Calculated properties

| crystal | space group | system | method | remark | result |
|---|---|---|---|---|---|
| NiSbO2 | C2221 | neutral Sb vacancy, 32-atom cell | PBEsol | - | N(E) within ~0.4 eV of E_F 0.430 states/eV per atom; spin polarization P close to the Fermi level -20.70 %; total spin magnetic moment of the cell 10.29 μB; maximum spin magnetic moment on a single atom 1.245 μB |
| NbNi35 | P-6m2 | - | LDA | - | N(E) within ~0.4 eV of E_F 1.661 states/eV per atom; spin polarization P close to the Fermi level -52.38 %; maximum spin magnetic moment on a single atom 0.625 μB |
| Fe2 Ir1 Pt3 Rh3 | #8 | - | TM | not the ground state | N(E) within ~0.4 eV of E_F 1.127 states/eV per atom; spin polarization P close to the Fermi level 2.96 %; maximum spin magnetic moment on a single atom 2.986 μB |
| Ge2 Hf3 Pd4 Si2 | #12 | neutral missing Pd atom, 33-atom cell | r2SCAN | - | N(E) within ~0.4 eV of E_F 0.315 states/eV per atom |
| Al1 C2 W1 | #156 | - | r2SCAN+rVV10 | - | N(E) within ~0.4 eV of E_F 0.359 states/eV per atom |
| Ba2CaAu | R3m | - | HSE06 | - | N(E) within ~0.4 eV of E_F 0.931 states/eV per atom |
| Ta4C2SiGe | P-6m2 | neutral C vacancy, 32-atom cell | MGGAC | - | N(E) within ~0.4 eV of E_F 0.383 states/eV per atom |
| As1 In2 P1 S2 | #6 | - | HSE06 | - | N(E) within ~0.4 eV of E_F 0.063 states/eV per atom |
| Ti | P6/mmm | Ga substituting for Ti (11-fold site), 1 in 36 | HISS | - | N(E) within ~0.4 eV of E_F 0.527 states/eV per atom |
| Ca1 Ge1 Zn1 | #194 | - | HSE06 | - | N(E) within ~0.4 eV of E_F 0.147 states/eV per atom |
| Hf1 Si1 W1 | #62 | - | mBEEF | - | N(E) within ~0.4 eV of E_F 0.391 states/eV per atom |
| Ga1 Mg5 Sn1 | #123 | Cd-for-Ga substitution, 1 in 8 | LDA | doubtful | N(E) within ~0.4 eV of E_F 0.285 states/eV per atom |
| L12 ScIr₃ | - | Nb-for-Sc substitution, 1 in 8 | SOGGA11 | - | N(E) within ~0.4 eV of E_F 0.880 states/eV per atom |
| Se1 Si3 Te4 Y8 | #166 | neutral C interstitial, 32-atom cell | r2SCAN+SOC | - | N(E) within ~0.4 eV of E_F 0.277 states/eV per atom |
| C3 Ti5 V1 | #65 | neutral missing Ti atom (site 3 of 4), 36-atom cell | HSE06 | - | N(E) within ~0.4 eV of E_F 0.471 states/eV per atom |
| LaFe4Al8 | C2/m | - | PBEsol | - | N(E) within ~0.4 eV of E_F 0.630 states/eV per atom; spin polarization P close to the Fermi level -31.75 %; maximum spin magnetic moment on a single atom 1.513 μB |